We ran RPBE on the WSi2–TaN–WSi2 sandwich (electrodes: C11b (110), interlayer: N-terminated NaCl-structure (111), 7 atomic planes) (listed from the bottom up, matched at 3:7:3 surface cells, strained by up to 3.4%, each crystal's close-packed rows turned from the last one's by 19° then 19°) (remark: the same calculation in r2SCAN missed its lab check; an idealized interface; a lower structure may exist; a layer is distorted or partly rebuilt; counted to the lower form of the bare face) and found that its interfacial work of adhesion between the TaN and the underlying WSi2 is 1.07 J m⁻² and its work of adhesion, TaN and upper WSi2 is 1.01 J m⁻². When the Rh2Si-terminated MnP-type RhSi(101) / 7 atomic planes of N-terminated rock-salt TiN(111) / Rh2Si-terminated MnP-type RhSi(101) junction (listed from the bottom up, matched at 4:14:4 surface cells, strained by up to 3.8%, each crystal's close-packed rows turned from the last one's by 8° then 8°, the two leads aligned) is calculated with RPBE (remark: the same calculation in r2SCAN missed its lab check; an idealized interface; a lower structure may exist), the interfacial work of adhesion between the TiN and the underlying RhSi is 1.27 J m⁻².